First-principles data

Formula, Case, Theory, Remark, Result
Al(001)/Ge(001) interface with S on the Ge site, 1.55×10¹⁴ atoms/cm², hybrid DFT (HSE06), another sort of site lies lower; an idealized interface; the same calculation in r2SCAN failed its lab check, shift of the electron barrier (doped less clean) -0.11 eV
CdTe(001) contacted by Pd, -, DFT (r2SCAN), -, interface energy -0.03 J/m²
AlAs(001) contacted by Tb, -, r²SCAN with HSE06 band edges, this method failed a lab check: a barrier's change between two contacts on one III–V crystal; this method failed a lab check: a barrier's change between two nitrides or other such compounds on Si or Ge; 4f levels left out, electron barrier 0.52 eV; hole barrier 1.48 eV
"TiSi on Si(111), with segregated P", -, DFT (r2SCAN), -, interface energy 1.06 J/m²
film of tetragonal WSi2(110) on rhombohedral ZnTiO3(0001), -, r²SCAN+rVV10, this method failed a lab check: work of separation, work of separation 1.02 J/m²
Ni(111) on top of ZrSi(210), -, r²SCAN+rVV10, -, spacing 1.68 Å
film of cubic LiCl(100) on hexagonal InN(10-10), -, r²SCAN+rVV10, -, work of separation 0.85 J/m²; shortest distance across 1.96 Å; interface dipole -0.33 eV
hexagonal InN(11-20)/hexagonal AgCoO2(10-10) heterostructure, -, r²SCAN+rVV10 with HSE06 band edges, -, valence offset (film less substrate) 0.44 eV; conduction offset (film less substrate) -1.67 eV
Te in place of As at the interface of In0.5Al0.5As on In0.5Ga0.5As(001), 1.44×10¹⁴ per cm², hybrid DFT (HSE06), -, segregation energy (from the interior of In0.5Ga0.5As) 0.06 eV; segregation energy (from the interior of In0.5Al0.5As) -0.21 eV; partition energy (inside In0.5Al0.5As less inside In0.5Ga0.5As) 0.27 eV
CdSe(000-1) contacted by Ta2C, -, DFT (r2SCAN), -, interface energy 0.50 J/m²
I-42m Cu2CdGeTe4(001) on P42/mnm GeO2(100), -, r²SCAN+rVV10, -, work of separation 0.44 J/m²; shortest distance across 2.12 Å; interface dipole -0.94 eV
P63/mmc Ti2AlN(0001) on P41212 SiO2(001), -, r²SCAN+rVV10, -, shortest distance across 2.02 Å